Calculated properties

| formula | symmetry | case | method | remark | result |
|---|---|---|---|---|---|
| Pt6Ge2Si | P-62m | - | r²SCAN | - | D(E) averaged from about 0.2 eV below to about 0.2 eV above EF 0.192 states/eV per atom |
| PbSiGe6 | Amm2 | +1.6% uniaxial strain along [010] | GFN1-xTB (tight binding) | doubtful: the k-mesh, or the interpolation on it, may be too coarse | D(E) averaged from about 0.2 eV below to about 0.2 eV above EF 0.065 states/eV per atom |
| tetragonal BaCuSnO4 | I4mm, tetragonal | at 8 GPa | PBE | doubtful | D(E) averaged from about 0.2 eV below to about 0.2 eV above EF 0.125 states/eV per atom |
| monoclinic PdPtNi2Si4 | Pm, monoclinic | +1.5% uniaxial strain along [010] | PBEsol | - | D(E) averaged from about 0.2 eV below to about 0.2 eV above EF 0.247 states/eV per atom; E_strained − E_unstrained 0.910 meV per atom; uniaxial stress (tension positive) 1.582 GPa |
| cubic PdCuNiSn | F-43m, cubic | on the lattice of AgCuNiSn | PBE | - | D(E) averaged from about 0.2 eV below to about 0.2 eV above EF 0.594 states/eV per atom; Fermi-surface average of vF 6.065 10⁵ m/s; maximum spin magnetic moment on a single atom 0.000 μ_B |
| hexagonal TaVN2 | P-6m2, hexagonal | +2% biaxial strain in the (0001) plane | PBEsol | - | D(E) averaged from about 0.2 eV below to about 0.2 eV above EF 0.131 states/eV per atom; E_strained − E_unstrained 17.93 meV per atom; average in-plane normal stress (+ tensile, − compressive) 14.63 GPa |
| Ni3Sn2Bi2 | Cm | -2% uniaxial strain along [100] | PBE | - | D(E) averaged from about 0.2 eV below to about 0.2 eV above EF 0.508 states/eV per atom; E_strained − E_unstrained 2.733 meV per atom; uniaxial stress (tension positive) -2.100 GPa |
| cubic Mg2Sn | - | - | AM05 | doubtful | D(E) averaged from about 0.2 eV below to about 0.2 eV above EF 0.077 states/eV per atom |
| B2 TiRu | Pm-3m | - | LDA | - | D(E) averaged from about 0.2 eV below to about 0.2 eV above EF 0.275 states/eV per atom |
| Fe2PCl | - | sheet, -1% uniaxial strain along a shortest lattice vector | PBEsol | doubtful: the cells may differ in a second way, such as a distortion that only some of them made, so their differences needn't come from the stated change | D(E) averaged from about 0.2 eV below to about 0.2 eV above EF 0.731 states/eV per atom; spin polarization ratio near the Fermi energy -7.40 %; maximum spin magnetic moment on a single atom 2.141 μ_B; E_strained − E_unstrained -2.419 meV per atom; uniaxial membrane stress (negative in compression) 1.196 N/m |
| Ga2SbBr | R-3m | on the lattice of Ga2SbCl | PBE | - | D(E) averaged from about 0.2 eV below to about 0.2 eV above EF 0.506 states/eV per atom; Fermi-surface average of vF 6.036 10⁵ m/s |
| monoclinic CoNi3SiPb3 | Pm, monoclinic | on the lattice of CoNi3SiGe3 | LDA | - | D(E) averaged from about 0.2 eV below to about 0.2 eV above EF 0.298 states/eV per atom |
| tetragonal TiAu2 | I4/mmm, tetragonal | +0.8% biaxial strain in the (001) plane | LDA | - | D(E) averaged from about 0.2 eV below to about 0.2 eV above EF 0.706 states/eV per atom; Fermi-surface average of vF 1.562 10⁵ m/s; maximum spin magnetic moment on a single atom 0.000 μ_B |
| monoclinic SnZrSSe3 | Pm, monoclinic | - | PBE+D3(BJ) | doubtful | D(E) averaged from about 0.2 eV below to about 0.2 eV above EF 0.179 states/eV per atom |
| orthorhombic PdB3P3 | Amm2, orthorhombic | - | rSCAN | - | D(E) averaged from about 0.2 eV below to about 0.2 eV above EF 0.116 states/eV per atom |
| monoclinic Nb5VN3 | Cm, monoclinic | +1.5% biaxial strain in the (001) plane | LDA | - | D(E) averaged from about 0.2 eV below to about 0.2 eV above EF 0.479 states/eV per atom |
| IrSn4 | Ccce | -0.75% biaxial strain in the (001) plane | revPBE | doubtful | D(E) averaged from about 0.2 eV below to about 0.2 eV above EF 0.415 states/eV per atom |
| rhombohedral CdNiO2 | R-3m, rhombohedral | - | LDA | doubtful | D(E) averaged from about 0.2 eV below to about 0.2 eV above EF 0.196 states/eV per atom; spin polarization ratio near the Fermi energy 7.19 % |
| tetragonal AlGa | P4/mmm, tetragonal | at 8 GPa | PBEsol | doubtful | D(E) averaged from about 0.2 eV below to about 0.2 eV above EF 0.354 states/eV per atom |
| hexagonal ReSSe | P63mc, hexagonal | at 1 GPa | rev-vdW-DF2 | - | D(E) averaged from about 0.2 eV below to about 0.2 eV above EF 0.742 states/eV per atom |
| FeBr2 | - | sheet, +2% biaxial strain in its plane | PBEsol | - | D(E) averaged from about 0.2 eV below to about 0.2 eV above EF 0.941 states/eV per atom; spin polarization ratio near the Fermi energy -100 %; maximum spin magnetic moment on a single atom 3.461 μ_B; E_strained − E_unstrained 4.440 meV per atom; mean in-plane 2D stress (positive = tensile) 0.939 N/m |
| hexagonal SiC | P-6m2, hexagonal | - | GFN1-xTB (tight binding) | - | D(E) averaged from about 0.2 eV below to about 0.2 eV above EF 0.402 states/eV per atom; Fermi-surface average of vF 5.712 10⁵ m/s; energy relative to wurtzite 1331 meV per atom |
| Ni2GeSi | Pmm2 | +2% uniaxial strain along [100], other dimensions held | WC | - | D(E) averaged from about 0.2 eV below to about 0.2 eV above EF 0.317 states/eV per atom; Fermi-surface average of vF 5.822 10⁵ m/s |
| rhombohedral Mo2RhCoAl4 | R-3m, rhombohedral | at 12 GPa | WC | - | D(E) averaged from about 0.2 eV below to about 0.2 eV above EF 1.179 states/eV per atom; spin polarization ratio near the Fermi energy -53.55 %; maximum spin magnetic moment on a single atom 0.900 μ_B |